orthorhombic ScNbN$_{2}$O (No. 65), +2% uniaxial strain parallel to [010] by DFT (PBE) => atomic volume 17 Å³/atom
monoclinic CrTiCN (No. 8), +1.2% equibiaxial strain in (001) by MACE-MPA-0 (machine-learned potential) => atomic volume 9 Å³/atom
Li16Nb2N8O (R-3), -1.5% biaxial strain in the (11-20) plane by DFT (PBE) => atomic volume 10 Å³/atom
rhombohedral ordered TiGe$_{0.25}$Si$_{0.75}$ (No. 146) by DFT-LDA => atomic volume 15 Å³/atom
monoclinic AgCuAsS$_{3}$ (No. 9) by MACE-MPA-0 (machine-learned potential) => atomic volume 21 Å³/atom
tetragonal ordered EuS$_{0.5}$Te$_{0.5}$ (No. 123), -1% uniaxial strain parallel to [001] by DFT (PBE) => atomic volume 30 Å³/atom
trigonal ordered W$_{0.75}$Mo$_{0.25}$SSe (No. 156) by GFN1-xTB (tight binding) => atomic volume 18 Å³/atom
orthorhombic MnFePtPd (No. 47), P = 10 GPa by DFT (PBEsol) => atomic volume 13 Å³/atom